Formula & Symmetry & System & Theory & Computed band-gap energy [eV] \\
\hline
tetragonal Ca$_{4}$ZnO$_{5}$ (calcium zinc oxide) & I4 & +1.5% biaxial strain in the (001) plane, other dimensions held & HSE & 4.57 \\